With r2SCAN+U, we obtain for LiMn2AsO6 [R3] a formation energy of -1.90 eV per atom.
Calculations on WRe₂C [#187] with r2SCAN yield a formation energy of 0.12 eV per atom.
With PBE, we obtain for BaAs2 [Pc] a formation energy of -0.81 eV per atom.
With HSEsol, we obtain for Cs₂HgGeTe₄ [#121] a formation energy of -0.64 eV per atom.
With r2SCAN, we obtain for NaCa₂Pt₂ [#71] a formation energy of -0.72 eV per atom.
Calculations on ScMg₂Ni [#63] with PBE yield a formation energy of -0.21 eV per atom.
Calculations on RbMn₂ScS₄ [#67] with r2SCAN+rVV10 yield a formation energy of -1.31 eV per atom.
Calculations on Cu₂MnSiTe₄ [#31] with r2SCAN yield a formation energy of -0.23 eV per atom.